Calculated properties

compound	case	theory	remark	switching barrier (from the polar form) [meV per 5-atom cell]	switching barrier (back from the reversed form) [meV per 5-atom cell]
2D α-In₂Se₃-like AlInSe₂Te with the bottom-to-top atomic sequence Se-Al-Te-In-Se	homogeneous switching at fixed cell, polar state with the fourfold cation beneath	r2SCAN+rVV10	not checked against measurements	43.79	61.72
an α-In2Se3-type monolayer of In2SeTe2 (Se-In-Te-In-Te from the bottom)	the polar form is the one with its fourfold metal below, uniform polarization reversal at fixed lattice	r2SCAN	not checked against measurements; rough, as the gap is nearly or fully closed	59.03	48.36